AuPb4 (Ccce), +3% shear strain between [100] and [001] / GGA-PBEsol (remark: doubtful) / E<sub>strained</sub> − E<sub>unstrained</sub> 0.959 meV/atom
GaAlO<sub>3</sub> (R-3, #148), under biaxial strain of +0.75% in the (0001) plane / GGA-PBE / E<sub>strained</sub> − E<sub>unstrained</sub> 1.435 meV/atom / average in-plane stress (σ<sub>xx</sub> + σ<sub>yy</sub>)/2 (tensile > 0) 3.548 GPa
α-Sn (Fd-3m), +1% biaxial strain in the (001) plane, other dimensions held / GFN1-xTB (tight binding) / E<sub>strained</sub> − E<sub>unstrained</sub> 2.730 meV/atom / average in-plane stress (σ<sub>xx</sub> + σ<sub>yy</sub>)/2 (tensile > 0) 1.203 GPa
In<sub>6</sub>PAs<sub>5</sub> (Cm, #8), under biaxial strain of -4.5% in the (100) plane, other dimensions fixed / r²SCAN / E<sub>strained</sub> − E<sub>unstrained</sub> 52.08 meV/atom / average in-plane stress (σ<sub>xx</sub> + σ<sub>yy</sub>)/2 (tensile > 0) -7.317 GPa
HfSiS (P4/nmm, #129), under biaxial strain of +2% in the (001) plane / GGA-PBEsol / E<sub>strained</sub> − E<sub>unstrained</sub> 12.35 meV/atom / average in-plane stress (σ<sub>xx</sub> + σ<sub>yy</sub>)/2 (tensile > 0) 5.883 GPa
In<sub>6</sub>P<sub>5</sub>As (C222, #21), under biaxial strain of +2% in the (001) plane / GFN1-xTB (tight binding) / E<sub>strained</sub> − E<sub>unstrained</sub> 4.606 meV/atom / average in-plane stress (σ<sub>xx</sub> + σ<sub>yy</sub>)/2 (tensile > 0) 1.384 GPa
Cd3HgTe4 (P3m1), +0.5% biaxial strain in the (0001) plane / GGA-PBEsol / E<sub>strained</sub> − E<sub>unstrained</sub> 0.308 meV/atom / average in-plane stress (σ<sub>xx</sub> + σ<sub>yy</sub>)/2 (tensile > 0) 0.367 GPa
KLiNb<sub>2</sub>O<sub>6</sub> (R3m, #160), under biaxial strain of +1.6% in the (0001) plane, other dimensions fixed / r²SCAN / E<sub>strained</sub> − E<sub>unstrained</sub> 3.330 meV/atom / average in-plane stress (σ<sub>xx</sub> + σ<sub>yy</sub>)/2 (tensile > 0) 2.114 GPa
CuPt-ordered GaP<sub>0.5</sub>As<sub>0.5</sub>, [11-20] axis strained uniaxially by +1.5% / GGA-PBEsol / E<sub>strained</sub> − E<sub>unstrained</sub> 1.777 meV/atom / axial stress under uniaxial loading (tensile positive) 1.743 GPa
barium aluminum tantalate (P4/mmm, #123), strained +5.4% in shear between [100] and [001] / SevenNet-0+D3(BJ) (machine-learned potential) / E<sub>strained</sub> − E<sub>unstrained</sub> 13.35 meV/atom / shear stress component 6.159 GPa
Si<sub>2</sub>CGe (P3m1, #156), under biaxial strain of +0.5% in the (0001) plane / PET-OMat-S (machine-learned potential) / E<sub>strained</sub> − E<sub>unstrained</sub> 0.348 meV/atom / average in-plane stress (σ<sub>xx</sub> + σ<sub>yy</sub>)/2 (tensile > 0) 0.730 GPa
SnGe<sub>5</sub> (C2/m, #12), under biaxial strain of +1% in the (001) plane / LDA / E<sub>strained</sub> − E<sub>unstrained</sub> 1.962 meV/atom / average in-plane stress (σ<sub>xx</sub> + σ<sub>yy</sub>)/2 (tensile > 0) 1.301 GPa